compound  space group  case  method  remark  result
monoclinic ZrO₂  P2₁/c, monoclinic  chlorine–niobium defect pair (ClO–NbZr), charge -2, on the O site with 3 Zr at 2.05 to 2.16 Å, atom: Cl with 3 Zr at 2.45 to 3.27 Å, 1 Nb at 2.46 Å and 8 O at 2.67 to 3.14 Å, part of the defect  DFT (r2SCAN)  -  ground-state Bader charge of Cl -0.70 e
MoP  P-6m2, hexagonal  interstitial chlorine diffusion, Cl replacing P by kick-out, maximum-energy transition state for long-range migration in all three dimensions, coordination of Cl: 3 P + 4 Mo, host P shifted off lattice sites  DFT (r2SCAN)  -  net Bader charge of chlorine -0.78 e; chlorine atomic volume V from Bader partitioning 13.1 Å^3
partially F-terminated AlN(0001) (three F to every four top Al atoms)  -  Cl atom (bonded to Ti; one of 2 alike) of intact adsorbed TiCl4, adsorbate coverage of 1.00 per nm²  r2SCAN on r2SCAN+rVV10 geometries  the slab has an unscreened polarization field; a bond of the surface opens  ground-state Bader charge of Cl -0.40 e; final-state partial charge on Cl from Bader analysis, including the charge of the core hole 0.15 e; change in adsorbate Bader electron population from the ground state to the core-hole state (overestimates electron transfer) 0.19
SiO₂(101) (α-cristobalite, 4.9 Cl nm⁻²)  -  surface Cl atom (bonded to Si, and to Al of the adsorbate; level with the adsorbate-free surface's top heavy atom) beside reacted AlMe2Cl (split into CH3AlCl2 (with Cl from the slab, on Cl) and CH3 (on Si)), adsorbate coverage of 0.61 per nm²  r2SCAN on r2SCAN+rVV10 geometries  other products may be lower  ground-state Bader charge of Cl -0.78 e; final-state partial charge on Cl from Bader analysis, including the charge of the core hole -0.03 e
β-Si₃N₄ (0001) surface holding 6.0 F atoms and 6.0 NH species per nm²  -  Cl atom (bonded to Al; one of 3 alike) of intact adsorbed AlCl3, adsorbate coverage of 0.67 per nm²  r2SCAN on r2SCAN+rVV10 geometries  -  ground-state Bader charge of Cl -0.79 e; final-state partial charge on Cl from Bader analysis, including the charge of the core hole 0.04 e; change in adsorbate Bader electron population from the ground state to the core-hole state (overestimates electron transfer) 0.06
bare anatase TiO2(101)  -  Cl atom (bonded to Si, and to Ti of the surface) of intact adsorbed SiMe3Cl, coverage 0.86 per nm²  r2SCAN on r2SCAN+rVV10 geometries  at best metastable, as a reacted form is lower  ground-state Bader charge of Cl -0.76 e; final-state partial charge on Cl from Bader analysis, including the charge of the core hole -0.01 e; change in adsorbate Bader electron population from the ground state to the core-hole state (overestimates electron transfer) 0.10
hydroxylated m-HfO₂(-111) slab with 2.3 singly coordinated and 2.3 bridge-bonded OH groups per nm² of surface  -  Cl atom (in AlClHO; bonded to Al) of the adsorbed product of the step O-AlMeCl* + H2O → O-AlCl(OH)* + CH4 (earlier: AlMe2Cl monomer binds at O-H and loses Me as CH4), adsorbate coverage of 0.76 per nm²  r2SCAN on r2SCAN+rVV10 geometries  the product may have lower forms  ground-state Bader charge of Cl -0.82 e; final-state partial charge on Cl from Bader analysis, including the charge of the core hole 0.04 e; change in adsorbate Bader electron population from the ground state to the core-hole state (overestimates electron transfer) 0.13
hydroxyl-covered α-Al₂O₃(1-102) bearing 4.1 bridging and 4.1 terminal OH per nm²  -  Cl atom (in ClH2Si; bonded to Si) of reacted SiH2Cl2 (split into ClH2Si (on O) and Cl (on Al)), adsorbate coverage of 0.82 per nm²  r2SCAN on r2SCAN+rVV10 geometries  other products may be lower  ground-state Bader charge of Cl -0.77 e; final-state partial charge on Cl from Bader analysis, including the charge of the core hole -0.01 e; change in adsorbate Bader electron population from the ground state to the core-hole state (overestimates electron transfer) 0.13
uncovered (0001) face of ruthenium  -  Cl atom (bonded to 3 Ru of the surface) of the adsorbed product of the step SiCl4 → SiCl3* + Cl*, adsorbate coverage of 0.99 per nm²  r2SCAN on r2SCAN+rVV10 geometries  the product may have lower forms  ground-state Bader charge of Cl -0.46 e; final-state partial charge on Cl from Bader analysis, including the charge of the core hole -0.02 e; change in adsorbate Bader electron population from the ground state to the core-hole state (overestimates electron transfer) 0.62